Formula & Symmetry & Case & Functional & Remark & E_m in the (001) plane (w/o ZPE) [eV] & Migration energy E_m within the (001) plane including r2SCAN ZPE [eV] \\
\hline
niobium trialuminide & I4/mmm & interstitial helium (He_i) diffusion & PBEsol on rescaled r²SCAN geometries & not checked against measurements; one hop wasn't confirmed by a DFT saddle, so a barrier may be higher & 0.93 & 0.87 \\